According to PBEsol on HSE06 geometries, the F–Nb complex (F_O–Nb_Hf) in monoclinic hafnium oxide (charge 0, spin 1, on the O site with 3 Hf at a mean 2.08 Å, about C1 symmetry, nucleus: Nb with 6 O at 2.09 to 2.27 Å and 1 F at 2.22 Å, part of the defect and with the most spin) (remark: transition-metal guests' couplings missed their lab check; the orbital term is left out, and may be large) has an axial ⁹³Nb hyperfine coupling b (A∥ = a + 2b) of -25.0 MHz. At the DFT-HSE06 level, the F–Nb complex (F_O–Nb_Zr) in m-zirconia (charge 0, spin 1, on the O site with 3 Zr at a mean 2.09 Å, about C1 symmetry, nucleus: Nb with 6 O at 2.09 to 2.28 Å and 1 F at 2.22 Å, part of the defect and with the most spin) (remark: transition-metal guests' couplings missed their lab check; the orbital term is left out, and may be large) shows an axial ⁹³Nb hyperfine coupling b (A∥ = a + 2b) of -25.4 MHz.